First-principles data

When CaZn2N2 (space group #164) is calculated with hybrid DFT (HSE06), the net spin moment is 0.00 μB per atom.